Simulation summary

Compound & Symmetry & Case & Theory & Remark & Mean density of states in a window of roughly ±0.4 eV centred on E$_F$ [states/eV per atom] \\
\hline
WHf$_3$Se$_8$ & Pmm2 & - & SCAN & - & 0.341 \\
rock salt TaC & Fm$\bar{3}$m & - & PW91 & doubtful & 0.311 \\
LaZnO$_2$ & P4/mmm & - & r2SCAN & - & 0.257 \\
Ti$_2$TaNbRu$_4$ & R$\bar{3}$m & point defect W$_\text{Nb}$, 1 in every 4 substituted & r²SCAN+rVV10 & - & 1.079 \\
TiMoSi2 & Pmn21 & Zr substituting for Ti, 12.5% Zr & PBEsol & - & 0.573 \\
PbSiGe$_2$ & P$\bar{4}$m2 & point defect Ga$_\text{Si}$, dopant: Ga, 25% & LDA & - & 0.223 \\
NbMoS2Se2 & P-6m2 & Cl substituting for S, 1 in 8 & PBE+D3(BJ) & - & 0.331 \\
MoSi2-type Cr$_2$Al & - & - & LDA & - & 0.798 \\
Au$_5$InSn$_6$ & C2/m & point defect Pb$_\text{Sn}$ (next to 6 Au), dopant: Pb, 16.7% & PBE & - & 0.400 \\
Ta$_5$B$_6$ & Cmmm & point defect N$_\text{B}$ (site 3 of 3), dopant: N, 8.33% & r²SCAN+SOC & - & 0.261 \\
LiMg$_2$Pt & R$\bar{3}$m & +2% biaxial strain in the (111) plane & PBE & - & 0.357 \\
SnGeCSi9 & Cm & - & PBE & - & 0.108 \\